{"formula": "corundum (Al2O3)", "case": "Hf-vacancy pair (Hf(Al)–V(Al)), charge 0, spin 1, about C1 symmetry, nucleus: O with 3 Al at 1.88 to 1.95 Å, with the most spin", "xc": "HSE06", "¹⁷O A-tensor eigenvalue of smallest magnitude [MHz]": 36.5, "¹⁷O HFC principal value Aii (second largest in magnitude) [MHz]": 36.6, "¹⁷O A-tensor eigenvalue of largest magnitude [MHz]": -148, "core-polarization contribution to the ¹⁷O isotropic hyperfine coupling constant [MHz]": 51.7}
{"formula": "HfO2", "sg": "Pca21", "case": "Sr-H pair (Sr(Hf)–H(i)), charge 0, spin 1/2, about C1 symmetry, nucleus: O with 1 O at 2.06 Å, 2 Hf at 2.08 to 2.09 Å and 1 Sr at 2.32 Å, with the most spin", "xc": "HSE06", "remark": "this charge is never the stable one; the electron may be partly the host's own", "¹⁷O A-tensor eigenvalue of smallest magnitude [MHz]": 38.7, "¹⁷O HFC principal value Aii (second largest in magnitude) [MHz]": 39.7, "¹⁷O A-tensor eigenvalue of largest magnitude [MHz]": -251, "core-polarization contribution to the ¹⁷O isotropic hyperfine coupling constant [MHz]": 82.8}
{"formula": "ordered Hf0.5Zr0.5O2", "sg": "Pc", "case": "S-for-O substitution (S(O)), polar orthorhombic phase, Hf and Zr in alternate (001) planes, charge +1, spin 1/2, on the O site with 2 Hf and 1 Zr at a mean 2.11 Å, about C1 symmetry, nucleus: O with 2 Hf at 2.05 to 2.26 Å and 1 Zr at 2.17 Å, 2.74 Å from the atom with the most spin", "xc": "HSE06", "remark": "this charge is never the stable one", "¹⁷O A-tensor eigenvalue of smallest magnitude [MHz]": -10.7, "¹⁷O HFC principal value Aii (second largest in magnitude) [MHz]": -11.0, "¹⁷O A-tensor eigenvalue of largest magnitude [MHz]": -64.0, "core-polarization contribution to the ¹⁷O isotropic hyperfine coupling constant [MHz]": 15.0}
{"formula": "alpha-quartz SiO2", "sg": "P3221", "case": "Ge-K pair (Ge(Si)–K(i)), charge 0, spin 1/2, about C1 symmetry, nucleus: O with 1 Si at 1.60 Å, 1 Ge at 1.83 Å and 1 K at 2.88 Å, 1.83 Å from the atom with the most spin", "xc": "HSE06", "remark": "this charge is never the stable one", "¹⁷O A-tensor eigenvalue of smallest magnitude [MHz]": -15.3, "¹⁷O HFC principal value Aii (second largest in magnitude) [MHz]": -15.5, "¹⁷O A-tensor eigenvalue of largest magnitude [MHz]": -27.4, "core-polarization contribution to the ¹⁷O isotropic hyperfine coupling constant [MHz]": 2.53}
{"formula": "rutile TiO2", "sg": "P42/mnm", "case": "Os on Ti's site, charge +3, spin 1/2, about D2h symmetry, nucleus: O with 3 Ti at 1.93 to 2.00 Å, 3.5 Å from the atom with the most spin, mean of 4 alike", "xc": "HSE06", "¹⁷O A-tensor eigenvalue of smallest magnitude [MHz]": 0.55, "¹⁷O HFC principal value Aii (second largest in magnitude) [MHz]": 0.59, "¹⁷O A-tensor eigenvalue of largest magnitude [MHz]": -1.53, "core-polarization contribution to the ¹⁷O isotropic hyperfine coupling constant [MHz]": 0.41}
{"formula": "rutile SnO2", "case": "Pd-for-Sn substitution (Pd(Sn)), charge -1, spin 1/2, about C2h symmetry, nucleus: O with 1 Pd at 2.04 Å and 2 Sn at 2.05 Å, 2.04 Å from the atom with the most spin, mean of 2 alike", "xc": "HSE06", "¹⁷O A-tensor eigenvalue of smallest magnitude [MHz]": -17.2, "¹⁷O HFC principal value Aii (second largest in magnitude) [MHz]": -17.6, "¹⁷O A-tensor eigenvalue of largest magnitude [MHz]": -27.7, "core-polarization contribution to the ¹⁷O isotropic hyperfine coupling constant [MHz]": 1.97}
{"formula": "baddeleyite (ZrO2)", "case": "Mg-Nb pair (Mg(Zr)–Nb(Zr)), charge -2, spin 1/2, about C1 symmetry, nucleus: O with 1 Nb at 2.00 Å, 1 Zr at 2.00 Å and 1 Mg at 2.04 Å, 2.0 Å from the atom with the most spin", "xc": "HSE06", "¹⁷O A-tensor eigenvalue of smallest magnitude [MHz]": -1.75, "¹⁷O HFC principal value Aii (second largest in magnitude) [MHz]": 4.76, "¹⁷O A-tensor eigenvalue of largest magnitude [MHz]": 6.06, "core-polarization contribution to the ¹⁷O isotropic hyperfine coupling constant [MHz]": -0.76}
{"formula": "ZrSiO4", "sg": "I41/amd", "case": "F-H pair (F(O)–H(i)), charge +1, spin 1/2, about C1 symmetry, nucleus: O with 1 Si at 1.61 Å and 2 Zr at 2.21 to 2.23 Å, 2.21 Å from the atom with the most spin", "xc": "HSE06", "remark": "this charge is never the stable one", "¹⁷O A-tensor eigenvalue of smallest magnitude [MHz]": -1.30, "¹⁷O HFC principal value Aii (second largest in magnitude) [MHz]": 4.45, "¹⁷O A-tensor eigenvalue of largest magnitude [MHz]": 4.89, "core-polarization contribution to the ¹⁷O isotropic hyperfine coupling constant [MHz]": 0.78}
{"formula": "β-Ga2O3", "case": "S-for-O substitution (S(O)), charge +3, spin 1/2, on the O site with 3 Ga at a mean 1.91 Å, about C1 symmetry, nucleus: O with 3 Ga at 1.85 to 1.97 Å, 2.82 Å from the atom with the most spin", "xc": "HSE06", "remark": "this charge is never the stable one", "¹⁷O A-tensor eigenvalue of smallest magnitude [MHz]": -3.84, "¹⁷O HFC principal value Aii (second largest in magnitude) [MHz]": -3.95, "¹⁷O A-tensor eigenvalue of largest magnitude [MHz]": -32.6, "core-polarization contribution to the ¹⁷O isotropic hyperfine coupling constant [MHz]": 7.82}
{"formula": "cubic In2O3", "case": "Os-for-In substitution (Os(In)), charge +2, spin 3/2, on the In site with 6 O at a mean 2.18 Å, about S6 symmetry, nucleus: O with 4 In at 2.10 to 2.26 Å, 4.05 Å from the atom with the most spin, mean of 6 alike", "xc": "HSE06", "¹⁷O A-tensor eigenvalue of smallest magnitude [MHz]": -1.45, "¹⁷O HFC principal value Aii (second largest in magnitude) [MHz]": -2.44, "¹⁷O A-tensor eigenvalue of largest magnitude [MHz]": -3.64, "core-polarization contribution to the ¹⁷O isotropic hyperfine coupling constant [MHz]": 0.81}
{"formula": "rutile GeO2", "sg": "P42/mnm", "case": "Cu-for-Ge substitution (Cu(Ge)), charge -2, spin 1/2, about C2h symmetry, nucleus: O with 3 Ge at 1.87 to 1.90 Å, 4.44 Å from the atom with the most spin, mean of 4 alike", "xc": "HSE06", "¹⁷O A-tensor eigenvalue of smallest magnitude [MHz]": -0.85, "¹⁷O HFC principal value Aii (second largest in magnitude) [MHz]": -0.89, "¹⁷O A-tensor eigenvalue of largest magnitude [MHz]": -2.41, "core-polarization contribution to the ¹⁷O isotropic hyperfine coupling constant [MHz]": 0.29}
{"formula": "tetragonal SrTiO3", "case": "Co-for-Ti substitution (Co(Ti)), charge +1, spin 1, about C1 symmetry, nucleus: O with 1 Co at 1.86 Å, 1 Ti at 2.11 Å and 3 Sr at 2.65 to 2.75 Å, 1.86 Å from the atom with the most spin", "xc": "HSE06", "remark": "a lower, rearranged state exists; some of the distortion may be the host's own", "¹⁷O A-tensor eigenvalue of smallest magnitude [MHz]": -11.8, "¹⁷O HFC principal value Aii (second largest in magnitude) [MHz]": -17.5, "¹⁷O A-tensor eigenvalue of largest magnitude [MHz]": 20.2, "core-polarization contribution to the ¹⁷O isotropic hyperfine coupling constant [MHz]": -9.01}
{"formula": "zincite (ZnO)", "case": "Os-for-Zn substitution (Os(Zn)), charge +1, spin 3/2, about Cs symmetry, nucleus: O with 4 Zn at 1.97 to 1.98 Å, 3.44 Å from the atom with the most spin", "xc": "HSE06", "remark": "the ground state is unsure", "¹⁷O A-tensor eigenvalue of smallest magnitude [MHz]": -8.00, "¹⁷O HFC principal value Aii (second largest in magnitude) [MHz]": -8.03, "¹⁷O A-tensor eigenvalue of largest magnitude [MHz]": -12.2, "core-polarization contribution to the ¹⁷O isotropic hyperfine coupling constant [MHz]": 0.83}
{"formula": "HfSiO4", "sg": "I41/amd", "case": "Al on Si's site next to Ti on Hf's site, charge 0, spin 1/2, about Cs symmetry, nucleus: O with 1 Al at 1.83 Å, 1 Ti at 2.12 Å and 1 Hf at 2.41 Å, with the most spin", "xc": "HSE06", "¹⁷O A-tensor eigenvalue of smallest magnitude [MHz]": 76.5, "¹⁷O HFC principal value Aii (second largest in magnitude) [MHz]": 78.8, "¹⁷O A-tensor eigenvalue of largest magnitude [MHz]": -308, "core-polarization contribution to the ¹⁷O isotropic hyperfine coupling constant [MHz]": 109}
{"formula": "cubic Y2O3", "sg": "Ia-3", "case": "Zr on Y's site next to a vacancy of Y, charge -1, spin 1/2, on the Y site with 6 O at a mean 2.28 Å and the Y site with 6 O at a mean 2.28 Å, about C1 symmetry, nucleus: O with 4 Y at 2.26 to 2.32 Å, 2.79 Å from the atom with the most spin", "xc": "HSE06", "remark": "this charge is never the stable one", "¹⁷O A-tensor eigenvalue of smallest magnitude [MHz]": 0.94, "¹⁷O HFC principal value Aii (second largest in magnitude) [MHz]": 0.98, "¹⁷O A-tensor eigenvalue of largest magnitude [MHz]": -20.7, "core-polarization contribution to the ¹⁷O isotropic hyperfine coupling constant [MHz]": 5.95}